DFT results

| formula | case | functional | remark | result |
|---|---|---|---|---|
| Si(100)-(2×1) with H-Si-Si-H surface dimers | reaction Si-H* + Ti(NMe2)4 → Si-Ti(NMe2)3* + HNMe2 (ligand exchange on a hydrogen-ended surface), A = 1.18 nm² per surface cell | ωB97M-V//r2SCAN+rVV10 | not checked against measurements | precursor-state adsorption energy before reaction (negative = bound) -0.76 eV; E(separated products) − E(separated reactants) -0.19 eV; pre-desorption reaction energy, from separated reactants to adsorbed products -0.45 eV; energy of desorption of the gaseous product 0.25 eV |
| low-cristobalite SiO2(101) with 4.9 single silanol groups per square nanometre | reaction O-MoCl4* + GeH4 → O-MoHCl3* + GeH3Cl (ligand swap with a co-reactant; following O-H* + MoCl5 → O-MoCl4* + HCl; the grafted Mo is bonded to one O of the surface), A = 1.63 nm² per surface cell | rev-vdW-DF2//r2SCAN+rVV10 | not checked against measurements | precursor-state adsorption energy before reaction (negative = bound) -0.11 eV; E(separated products) − E(separated reactants) 0.43 eV; pre-desorption reaction energy, from separated reactants to adsorbed products -0.11 eV; energy of desorption of the gaseous product 0.53 eV |
| hydroxylated rutile SnO2 (110) surface with terminal and bridging OH densities of 4.7 and 4.7 nm⁻² respectively | reaction O-H* + InEt3 → O-InEt2* + C2H6 (first ligand exchange), A = 1.29 nm² per surface cell | HSE06-D3(BJ)//r2SCAN+rVV10 | not checked against measurements; other bonds change too; sensitive to the slab's thickness | precursor-state adsorption energy before reaction (negative = bound) -1.06 eV; E(separated products) − E(separated reactants) -2.19 eV; pre-desorption reaction energy, from separated reactants to adsorbed products -2.48 eV; energy of desorption of the gaseous product 0.29 eV |
| Ge(100)(2×1) with two H atoms per dimer (one on each Ge) | etch step (*Ge)2(*GeH)GeH + HBr(g) → (*Ge)2(*GeH)GeBr + H2(g) (HBr replacing H), simulation cell of 1.28 nm² | HSE06-D3(BJ)//r2SCAN+rVV10 | not checked against measurements | adsorption energy of the pre-reaction complex (negative if exothermic) -0.29 eV; net energy change from isolated reactants to isolated products -0.90 eV; energy change on forming the adsorbed products from the separated reactants -0.98 eV; desorption energy E_des of the volatile product 0.08 eV |
| hydrogen-passivated (2×1) reconstruction of the silicon (001) surface, outside the reaction site | reaction Si3H8(g) → Si2H5* + SiH3* (dissociative adsorption) at the two atoms of one dimer (bare Ge and bare Ge), A = 2.36 nm² per surface cell | RPBE//r2SCAN+rVV10 | not checked against measurements | precursor-state adsorption energy before reaction (negative = bound) 0.21 eV; reaction energy from separated reactants to product -1.25 eV |
| bare m-ZrO2(-111) surface | etch step *Zr + *OH + HF(g) → *Zr-F + H2O(g) (HF turning OH into H2O; once the site has reacted with 1 HF), surface area of 1.33 nm² per cell | HSE06-D3(BJ)//r2SCAN+rVV10 | not checked against measurements; other bonds change too | adsorption energy of the unreacted molecule (negative = exothermic) -0.63 eV |
| β-Si3N4(0001) with a mixed termination of 6.0 OH nm⁻² and 6.0 NH nm⁻² | etch step (*N)SiF3 + HCl(g) → *NH + SiClF3(g) (HCl breaking the last Si-N back bond; once the site has reacted with 2 HF), simulation cell of 1.50 nm² | HSE06-D3(BJ)//r2SCAN+rVV10 | not checked against measurements; the reference surface relaxed to a lower form; the surface is metastable, as it has a lower form | adsorption energy of the pre-reaction complex (negative if exothermic) -0.44 eV; net energy change from isolated reactants to isolated products -0.19 eV; energy change on forming the adsorbed products from the separated reactants -0.52 eV; desorption energy E_des of the volatile product 0.33 eV |
| InN(0001) surface with hydrogen adatoms | reaction SiH4(g) + H* → SiH3* + H2(g) (exchange with a surface group; the molecule's Si atom gives one of its own H atoms to the leaving group, and takes the surface's) at a surface In atom, θ_H = 0.75 ML, cell area 1.30 nm² | r2SCAN+rVV10 | not checked against measurements | precursor-state adsorption energy before reaction (negative = bound) -0.50 eV; E(separated products) − E(separated reactants) -0.36 eV; pre-desorption reaction energy, from separated reactants to adsorbed products -0.54 eV; energy of desorption of the gaseous product 0.18 eV |
| 4H-SiC(000-1) with bilayer-height steps and H termination away from the reaction site | reaction SiH2Cl2(g) → SiHCl2* + H* (dissociative adsorption; SiHCl2 goes to the C atom and H to the Si atom) at an atom of a step's edge and a top atom bonded to it (bare Si and bare C), A = 2.62 nm² per surface cell | r2SCAN+rVV10 | not checked against measurements | precursor-state adsorption energy before reaction (negative = bound) -0.46 eV; reaction energy from separated reactants to product -3.30 eV |
| clean Si(001)-(2×1) with one As substituted at the closest like top-layer site that is not bonded to the reaction site | reaction PH3(g) → PH2* + H* (dissociative adsorption) at the two atoms of one dimer (bare Si and bare Si), A = 2.36 nm² per surface cell | HSE06-D3(BJ)//r2SCAN+rVV10 | not checked against measurements; the adsorbed state is at another site | precursor-state adsorption energy before reaction (negative = bound) -1.44 eV |